1. gaseous ZrI4, name: zirconium tetraiodide: G0W0@ωB97X-D3(BJ)//ωB97X-D3(BJ) (remark: not checked against measurements) binding energy of occupied level 7 (counted from the highest, with levels of like energy grouped) 21.1 eV, binding energy of occupied level 8 (counted from the highest, with levels of like energy grouped) 38.2 eV
2. MgO(111) pre-hydroxylated to 13.1 bridging OH/nm², with 13.1 OH/nm² subsequently displaced by Br, reaction OH(surface) + 1/2 Br2(g) → Br(surface) + 1/2 O2(g) + 1/2 H2(g), cell area 0.92 nm²: rev-vdW-DF2//r2SCAN+rVV10 (remark: not checked against measurements; a rebuilt layer, which a real surface needn't reach) mean reaction energy (from zero up to this coverage) 2.31 eV
3. the aqueous cleavage of the Si-N bond of Si(NH2)3-NHSiF3 (a cluster model of silicon nitride) by HF with H3O⁺, 3 further explicit waters, etchant at 1 mol/L, its parts already together, associative path: ωB97M-V/SMD//B3LYP-D4 (remark: this method missed its lab check; in ωB97M-V/SMD it lies below a neighboring minimum, so is no barrier from that side) Gibbs energy of the second transition state relative to the separated reactants (2 H transfers, 25 °C) -67.5 kJ/mol
4. encounter complex of BCl3 and GeH2 preceding the gas-phase insertion that yields BCl2GeH2Cl, S = 0: ωB97M-V//ωB97X-D3(BJ) (remark: not checked against measurements) enthalpy at 298 K relative to the separated reactants -70.5 kJ/mol
5. the gas-phase dissociation Zr(OMe)4(NHMe2)⁺ (in loosely held pieces) → Zr(OMe)4 + HNMe2⁺: ωB97M-V//ωB97X-D3(BJ) (remark: not checked against measurements; DFT may falsely share the charge between the ion's pieces) dissociation energy at 0 K 1.13 eV
6. perovskite modification of NaTaO3, pseudomorphic (111) layer, equibiaxial strain -2%, crystal symmetry P21/c, pseudocubic axis convention a ≤ b ≤ c: PBEsol (remark: the same calculation in r2SCAN+rVV10 missed its lab check; r2SCAN+rVV10 missed a lab check of how strain shifts anatase's soft mode; the soft mode is very sensitive to the pseudopotentials) soft-mode frequency along a 96 cm-1, soft-mode frequency along b 96 cm-1, soft-mode frequency along c 96 cm-1, soft-mode share of the ionic permittivity along a 0.14, soft-mode share of the ionic permittivity along b 0.48, soft-mode share of the ionic permittivity along c 0.48
7. the reaction Al(C2H5)3* → Al(C2H5)2* + C2H5* on Al-terminated Al3Ta(110) precovered with 7.2 Cl per nm², 1.4 nm² cell: optB88-vdW//rev-vdW-DF2 (remark: the same calculation in rev-vdW-DF2 missed its lab check on clean surfaces' barriers; the barrier may be far too high, as the path may not begin at the reactant's lowest pose; the surface itself rearranges; counts from the reactant's rearranged layer; the top may be too high, as its layer is in a higher form than the reactant's; may include a further rebuilding of the surface; any barrier to entering the layer is left out) energy of the transition state relative to the gas-phase reactant -0.41 eV
8. diamond (carbon), Mg–vacancy pair, charge +1, spin 3/2, about C2h symmetry, nucleus: C with 4 C at 1.53 to 1.56 Å, 4.46 Å from the atom with the most spin, mean of 4 alike: PBEsol on HSE06 geometries (remark: a state with opposed spins is lower; the ground state is unsure; not a gapped ground state in this method) isotropic ¹³C hyperfine coupling a 4.40 MHz, axial ¹³C hyperfine coupling b (A∥ = a + 2b) 0.85 MHz, net spin on the atom (in its Voronoi cell) 0.019 electrons
9. Y2O3 glass, reaction Y-O + H2 → Y-H + H-O of one molecule with one Y-O bond, at one 2.32 Å Y–O bond chosen for a low-energy transition state, attacked Y bonded to 6 O, leaving O bonded to 3 Y at 96° and 131° to that bond, before the molecule arrives: r2SCAN+rVV10 (remark: a learned potential made the glass) Bader charge of the attacked Y 2.19 e, Bader charge of the leaving O -1.45 e
10. AbBcBbA BcCaCcB → AbBcBbA CaAbAaC interlayer slide in parallel bilayer WSi2N4, under +4% biaxial strain, stacking listed bottom to top, anions in uppercase: LDA (remark: not checked against measurements; the LDA lacks long-range dispersion) interlayer binding energy 10.98 meV/Å²
11. In2O3 in the amorphous phase, O atom (bonded to 4 In; 3.93 Å from the defect) at interstitial H (charge +1; as a hydroxyl; nearest metals In at 2.6 Å, In at 2.7 Å, In at 3.1 Å, In at 3.3 Å and In at 3.4 Å): r2SCAN (remark: such values missed their lab check; a learned potential made the glass; includes a lasting rearrangement of the glass) quadrupole coupling C_Q of ¹⁷O -1.82 MHz, field-gradient asymmetry η 0.69
12. rhombohedral perovskite lanthanum aluminum oxide, Br in an interstitial position, in the most stable geometry along its diffusion pathway: PBEsol (remark: rough, as the host's stress is far from linear; a rival form or path lies close; depends on the cell's size; not checked against measurements) lowest principal value of the elastic dipole (positive if it expands the crystal) (charge +1, Fermi level at the valence band top) 30.3 eV, middle principal value of the elastic dipole (positive if it expands the crystal) (charge +1, Fermi level at the valence band top) 37.8 eV, highest principal value of the elastic dipole (positive if it expands the crystal) (charge +1, Fermi level at the valence band top) 51.6 eV
13. uncovered (111) face of CoSi2 with a terminal silicon–cobalt–silicon trilayer, N atom (bonded to N and C, and to Si of the surface) of intact adsorbed benzotriazole, surface coverage 0.91 nm⁻²: RPBE ΔSCF on r2SCAN+rVV10 geometries (remark: not checked against measurements) core-level N 1s binding-energy shift (relative to N bonded to N and C in gaseous benzotriazole, after adding the adsorbate-free surface's work function) -0.03 eV
14. free-standing TiO2 in the rutile structure (P42/mnm, (110) slab, thickness = 6 cation layers), 2×1 cell, bare, 2 La and 1 V_O per 38 Å² cell with La substituted for Ti, dopants in the outermost cation layer: LDA on r2SCAN+rVV10 geometries (remark: not checked against measurements) solution energy (taking up hexagonal La2O3 and giving off rutile TiO2) 0.189 eV per La, change on doping in the vacuum-level step (face near the dopants minus far face) -0.25 eV
15. gas-phase protolysis Mo((CH3)3CN)2(N(CH3)2)2 + H2O2 → Mo((CH3)3CN)2(N(CH3)2)(OOH) + HN(CH3)2: ωB97X-D3(BJ) Mo-O distance (new bond in the first product) 1.96 Å, Mo-O Mayer bond order (new bond in the first product) 0.97, Hirshfeld charge on the Mo in the first product 0.76 e, H-N distance (new bond in the second product) 1.01 Å, H-N Mayer bond order (new bond in the second product) 0.98
16. LiF(100), ligand transfer F* + BF2Cl → Cl* + BF3, which hands Cl to a top Li atom (originally bonded to 5 F), 1.18 nm² cell: r2SCAN+rVV10 (remark: the product has a lower form) zero-point correction to the reaction energy (from the separated reactants to the separated products) 0.05 eV
17. gas-phase reaction Pt(CH3)2(CO)2 + CH3CH2OH → Pt(CH3CH2O)(CH3)(CO)2 + CH4: transition-state theory with Eckart tunneling on ωB97M-V//ωB97X-D3(BJ) (remark: this method missed its lab check on rates) log10 of the rate constant in cm³ molecule⁻¹ s⁻¹ (100 °C, high-pressure limit) -37.8, log10 of the rate constant in cm³ molecule⁻¹ s⁻¹ (200 °C, high-pressure limit) -33.2, log10 of the rate constant in cm³ molecule⁻¹ s⁻¹ (300 °C, high-pressure limit) -30.1, log10 of the rate constant in cm³ molecule⁻¹ s⁻¹ (400 °C, high-pressure limit) -27.8
18. Ni2Si in Pnma, Cr on Si's site: RPBE on r2SCAN geometries (remark: not checked against measurements) solution energy (against bulk Cr and bulk Si) 1.96 eV
19. amorphous InGaZnO4 with 6.9 OH/nm², band of the skeletal bend at SiH2 bonded to N and O (mixed with the skeletal bend at N bonded to two C and Si; N-Si stretch of SiH2 bonded to N and O; one mode per cell) at the reacting site before the step O-H* + O-SiH2(NEt2)* → (O)2SiH2* + HNEt2 (earlier: SiH2(NEt2)2 binds at O-H and loses NEt2 as HNEt2), simulation cell of 1.2 nm²: rev-vdW-DF2 (remark: such values missed their lab check in r2SCAN+rVV10; one small patch, and a learned potential made the glass) harmonic wavenumber 401 cm-1
20. amorphous In-Ga-Zn oxide (In:Ga:Zn = 2:1:2), H atom (neighbours Zn at 1.58 Å (which has 4 O); nearest O at 2.61 and 2.72 Å; H at 1.68 Å) at two interstitial H from a split H2 (charge 0; as one H on metal and a hydroxyl; the metals nearest to either H are Zn at 1.6 Å, In at 2.7 Å, In at 2.8 Å, Zn at 2.8 Å and In at 3.1 Å): HSE06 on r2SCAN geometries (remark: such values missed their lab check, which had only other elements; a learned potential made the glass) quadrupole coupling C_Q of ²H 0.069 MHz, field-gradient asymmetry η 0.03
21. gas-phase dissociation SbCl3(NHMe2) → SbCl3 + HNMe2: ωB97M-V//ωB97X-D3(BJ) (remark: not checked against measurements) bond dissociation energy at 0 K 0.62 eV
22. bromine-passivated Ge(100)-2×1 surface with one bromine atom on each dimer atom, etch step (*Ge)2GeBr2 + HBr(g) → (*Ge)GeBr3 + *GeH (HBr breaking the Ge-Ge back bond; once the site has reacted with 1 HBr), in-plane cell area of 1.28 nm²: r2SCAN+rVV10 (remark: includes the strain of a crowded layer) length of the new Ge-Br bond in the product 2.32 Å, length of the new Ge-H bond in the product 1.53 Å
23. ruthenium metal (Ru) in P6_3/mmc, atomic bromine adsorbed on the (0001) surface, Br in a mid-terrace hcp site, bound to 3 terrace Ru atoms, one Br per 8.1 Å of step, close-packed A step (square microfacet), unreconstructed vicinal (01-19) surface, alternating A and B steps, mean terrace width 10.5 Å: PBEsol height above the unrelaxed terrace 1.97 Å, shortest Br-Ru distance 2.54 Å
24. H-decorated P_Si near the (001) Si–SiO2 interface, located in Si, interface 1 at a distance of 7.8 Å: r2SCAN (remark: one site in one model; the passivant doesn't stay bonded at the defect; not checked against measurements) binding energy (positive if bound) relative to interstitial H 7.1 Å into the Si (Fermi level at the VBM of Si) -0.37 eV, binding energy (positive if bound) relative to interstitial H 7.1 Å into the Si (Fermi level at mid-gap of Si) 0.29 eV, binding energy (positive if bound) relative to interstitial H 7.1 Å into the Si (Fermi level at the CBM of Si) 0.68 eV
25. In-Ga-O in the amorphous phase (In:Ga at. ratio 1:5), O atom (of a hydroxyl; neighbours Ga at 1.92 Å (which has 5 O), In at 2.12 Å (5 O); H at 0.968 Å; 0.97 Å from the defect) at an O vacancy holding two H (charge +2; as one H on metal and a hydroxyl; the missing O was bonded to 3 Ga; nearest metals Ga at 1.9 Å, Ga at 1.9 Å, Ga at 3.1 Å, Ga at 3.8 Å and Ga at 3.9 Å): r2SCAN ΔSCF (remark: a learned potential made the glass; without the cell's charged background, about 0.2 eV higher per unit of positive charge) core-level O 1s binding-energy shift (relative to its element's mean in the defect-free film) 1.95 eV
26. 4H-SiC(0001) with bilayer steps and hydrogen termination, band of the bend of CH bonded to three Si (mixed with the antisymmetric Si-C stretch of CH bonded to three Si; 4 modes per cell) at the reacting site before the step H* + H* → H2(g) (at two neighbouring atoms of a step's edge (C-H and C-H); with very narrow terraces), simulation cell of 2.6 nm²: rev-vdW-DF2 harmonic wavenumber (intensity-weighted mean) 937 cm-1
27. threefold-coordinated Ge with two O and one Ge neighbours and an unpaired dangling bond, near the GeO2/Ge(001) interface (model 2), 1.1 Å into the amorphous GeO2 from interface 1, total charge 0, reaction: Ge-H + H2O → Ge-OH + H2: HISS (remark: one path at one site in one model; an end point may not be fully relaxed; not checked against measurements) energy of the initial state relative to the neutral passivated site alone and H2O in the gas 0.00 eV
28. bare Ta(110) slab, Cl atom (bonded to 3 Ta of the surface; one of 4 alike) of reacted MoCl5 (split into Mo (on Ta) and 5 × Cl (on Ta)), surface coverage 0.81 nm⁻²: r2SCAN+rVV10 (remark: other products may be lower) shortest bond length Cl-Ta (to the surface) 2.53 Å, longest bond length Cl-Ta (to the surface) 2.68 Å, height above the adsorbate-free surface's top heavy atom 2.0 Å
29. Sb_4 cluster adsorbed on Pt(111), minimum-energy configuration found, non-reacted with the surface: PBEsol (remark: the same calculation in r2SCAN+rVV10 missed its lab check; a larger cell may hold a lower, longer shape) binding energy per atom against isolated adatoms (positive if bound) -0.38 eV, energy to detach one atom as an isolated adatom -0.64 eV, binding energy per atom against free atoms (positive if bound) 4.76 eV, energy to split into adsorbed clusters of 2 and 2 atoms -0.64 eV
30. gaseous NiCl2(NHMe2), name: dichloro(dimethylamine)nickel: r2SCAN-D4//ωB97X-D3(BJ) (remark: not checked against measurements; this method's vertical and adiabatic electronic energies are in an impossible order, so at least one is poor) vertical ionization energy 9.00 eV
31. ZrO2 (polar orthorhombic Pca2₁) doped with Tb on 12.5% of the cation sublattice and charge-balanced by vacancies on 3.12% of O sites, 0 GPa, Zr28Tb4O62 quasirandom supercell, single configuration: PBEsol (remark: not checked against measurements; a more distorted form of the stress-free polar phase is lower) mean optical permittivity 5.31
32. In-Ga-O in the amorphous phase (In:Ga at. ratio 2:1), O atom (neighbours Ga at 1.92 Å (which has 5 O), Ga at 1.94 Å (4 O), In at 2.06 Å (5 O)), defect-free, melt-quenched sample 5, broadened by 1 eV, energy scale aligned to the experimental peak of ZnO: LAK with a full core hole on r2SCAN geometries (remark: such values missed their lab check; a learned potential made the glass) onset of the O K-edge absorption (where the cross-section reaches 0.25 Mb) 531.88 eV, centroid of the O K-edge absorption (over 528 to 548 eV) 538.41 eV, peak energy of the O K-edge absorption (1st of 2 peaks) 534.1 eV, peak energy of the O K-edge absorption (2nd of 2 peaks) 537.2 eV